| Crystal | Method | Polycrystalline longitudinal elastic wave velocity v_l [km s⁻¹] | Transverse acoustic velocity v_T in polycrystalline form [km s⁻¹] | Elastic-constant Debye temperature T_D [K] |
|---|---|---|---|---|
| B20 PdGa | PET-OMAD-S (machine-learned potential) | 4.562 | 2.237 | 306.7 |